Computed values

We ran HSE06+D3(BJ) on ZrSHCl in R3m, no. 160 (uniaxial ε_[1-100] = +2.4%, ε⊥ = 0) and found that its lowest ω_opt(Γ) (< 0 if imaginary) is 188.8 cm-1.